Calculated properties

abstraction SnCl2(g) + SiH3(g) → SnCl(g) + SiH3Cl(g) by ωB97X-D3(BJ) => Hirshfeld charge on the Sn in the first product 0.26 e, Si-Cl distance (new bond in the second product) 2.05 Å, Si-Cl Mayer bond order (new bond in the second product) 1.13, Hirshfeld charge on the Si in the second product 0.34 e
abstraction SnCl4(g) + SiH3(g) → SnCl3(g) + SiH3Cl(g) by ωB97X-D3(BJ) => Hirshfeld charge on the Sn in the first product 0.51 e, Si-Cl distance (new bond in the second product) 2.05 Å, Si-Cl Mayer bond order (new bond in the second product) 1.13, Hirshfeld charge on the Si in the second product 0.34 e
SnCl3 + HCl abstraction channel of the gas-phase H + SnCl4 reaction by ωB97X-D3(BJ) => Hirshfeld charge on the Sn in the first product 0.51 e, H-Cl distance (new bond in the second product) 1.28 Å, H-Cl Mayer bond order (new bond in the second product) 0.99